DFT results

- BeAs (P2₁/m, monoclinic): DFT (r2SCAN) Debye mean of the sound speeds 4.10 km/s, highest sound speed in any direction 6.83 km/s, lowest sound speed in any direction 3.11 km/s, acoustic impedance of a polycrystal 26.1 MRayl, least lattice thermal conductivity at 300 K by Cahill's model 1.02 W/(m K)
- LiSi2P5 (C2/m): r2SCAN+rVV10 Debye mean of the sound speeds 2.88 km/s, highest sound speed in any direction 8.91 km/s, lowest sound speed in any direction 1.62 km/s, acoustic impedance of a polycrystal 11.2 MRayl, least lattice thermal conductivity at 300 K by Cahill's model 0.77 W/(m K)
- ZnC₂N₃ (C2/m, monoclinic): r2SCAN+rVV10 Debye mean of the sound speeds 1.93 km/s, highest sound speed in any direction 7.99 km/s, lowest sound speed in any direction 1.08 km/s, acoustic impedance of a polycrystal 8.8 MRayl, least lattice thermal conductivity at 300 K by Cahill's model 0.65 W/(m K)
- Rh₃RuAs₁₂ (R-3, rhombohedral): DFT (r2SCAN) (remark: metallic, and in good metals electrons carry most of the heat) Debye mean of the sound speeds 3.62 km/s, highest sound speed in any direction 5.76 km/s, lowest sound speed in any direction 3.21 km/s, acoustic impedance of a polycrystal 40.3 MRayl, least lattice thermal conductivity at 300 K by Cahill's model 0.85 W/(m K)
- ThRaO₃ (P4/mbm, tetragonal): DFT (r2SCAN) Debye mean of the sound speeds 2.79 km/s, highest sound speed in any direction 5.16 km/s, lowest sound speed in any direction 2.26 km/s, acoustic impedance of a polycrystal 40.6 MRayl, least lattice thermal conductivity at 300 K by Cahill's model 0.70 W/(m K)
- Cs2Zn10P3Br13 (Cm): r2SCAN+rVV10 Debye mean of the sound speeds 1.81 km/s, highest sound speed in any direction 3.29 km/s, lowest sound speed in any direction 1.29 km/s, acoustic impedance of a polycrystal 12.8 MRayl, least lattice thermal conductivity at 300 K by Cahill's model 0.37 W/(m K)
- BaGa2Te4 (I422): r2SCAN+rVV10 Debye mean of the sound speeds 1.93 km/s, highest sound speed in any direction 3.46 km/s, lowest sound speed in any direction 1.47 km/s, acoustic impedance of a polycrystal 16.2 MRayl, least lattice thermal conductivity at 300 K by Cahill's model 0.33 W/(m K)
- BiBaO₂I (Cmcm, orthorhombic): DFT (r2SCAN) Debye mean of the sound speeds 1.87 km/s, highest sound speed in any direction 4.08 km/s, lowest sound speed in any direction 1.43 km/s, acoustic impedance of a polycrystal 20.4 MRayl, least lattice thermal conductivity at 300 K by Cahill's model 0.41 W/(m K)
- Y2O3 (R-3c): DFT (r2SCAN) Debye mean of the sound speeds 4.01 km/s, highest sound speed in any direction 7.30 km/s, lowest sound speed in any direction 3.40 km/s, acoustic impedance of a polycrystal 34.9 MRayl, least lattice thermal conductivity at 300 K by Cahill's model 1.09 W/(m K)
- barium hexafluoridoplatinate(IV) (R-3, rhombohedral): DFT (r2SCAN) Debye mean of the sound speeds 2.22 km/s, highest sound speed in any direction 4.23 km/s, lowest sound speed in any direction 1.75 km/s, acoustic impedance of a polycrystal 22.9 MRayl, least lattice thermal conductivity at 300 K by Cahill's model 0.68 W/(m K)
- Zn2Pt3O8 (C2/m): DFT (r2SCAN) Debye mean of the sound speeds 2.55 km/s, highest sound speed in any direction 5.98 km/s, lowest sound speed in any direction 1.78 km/s, acoustic impedance of a polycrystal 45.0 MRayl, least lattice thermal conductivity at 300 K by Cahill's model 0.93 W/(m K)
- Eu3MgSi2O8 (C2/c): DFT (r2SCAN) Debye mean of the sound speeds 3.49 km/s, highest sound speed in any direction 6.32 km/s, lowest sound speed in any direction 2.71 km/s, acoustic impedance of a polycrystal 34.8 MRayl, least lattice thermal conductivity at 300 K by Cahill's model 1.06 W/(m K)
- ZnY₂N₂S (R-3m, rhombohedral): DFT (r2SCAN) Debye mean of the sound speeds 3.29 km/s, highest sound speed in any direction 7.05 km/s, lowest sound speed in any direction 2.12 km/s, acoustic impedance of a polycrystal 27.6 MRayl, least lattice thermal conductivity at 300 K by Cahill's model 0.85 W/(m K)
- Sr2(CO3)(SeO3) (Pm): DFT (r2SCAN) Debye mean of the sound speeds 2.91 km/s, highest sound speed in any direction 5.77 km/s, lowest sound speed in any direction 1.86 km/s, acoustic impedance of a polycrystal 20.5 MRayl, least lattice thermal conductivity at 300 K by Cahill's model 0.88 W/(m K)
- CsPdTlAs2 (Cmcm): r2SCAN+rVV10 Debye mean of the sound speeds 1.21 km/s, highest sound speed in any direction 2.65 km/s, lowest sound speed in any direction 0.71 km/s, acoustic impedance of a polycrystal 15.7 MRayl, least lattice thermal conductivity at 300 K by Cahill's model 0.26 W/(m K)
- MgSc2S4 (P-3m1): DFT (r2SCAN) Debye mean of the sound speeds 3.16 km/s, highest sound speed in any direction 6.73 km/s, lowest sound speed in any direction 1.85 km/s, acoustic impedance of a polycrystal 14.8 MRayl, least lattice thermal conductivity at 300 K by Cahill's model 0.74 W/(m K)
- BaTe3 (P-421m): r2SCAN+rVV10 Debye mean of the sound speeds 1.97 km/s, highest sound speed in any direction 3.35 km/s, lowest sound speed in any direction 1.25 km/s, acoustic impedance of a polycrystal 18.6 MRayl, least lattice thermal conductivity at 300 K by Cahill's model 0.34 W/(m K)
- NiFe₃LiP₁₂ (R-3, rhombohedral): DFT (r2SCAN) (remark: metallic, and in good metals electrons carry most of the heat) Debye mean of the sound speeds 5.61 km/s, highest sound speed in any direction 8.45 km/s, lowest sound speed in any direction 4.99 km/s, acoustic impedance of a polycrystal 36.1 MRayl, least lattice thermal conductivity at 300 K by Cahill's model 1.36 W/(m K)
- ZnK₂Cs₂P₂ (R-3m, rhombohedral): r2SCAN+rVV10 Debye mean of the sound speeds 1.80 km/s, highest sound speed in any direction 3.68 km/s, lowest sound speed in any direction 1.37 km/s, acoustic impedance of a polycrystal 8.9 MRayl, least lattice thermal conductivity at 300 K by Cahill's model 0.31 W/(m K)
- NdAgTe2 (P21212): DFT (r2SCAN) Debye mean of the sound speeds 1.88 km/s, highest sound speed in any direction 3.36 km/s, lowest sound speed in any direction 1.41 km/s, acoustic impedance of a polycrystal 21.1 MRayl, least lattice thermal conductivity at 300 K by Cahill's model 0.35 W/(m K)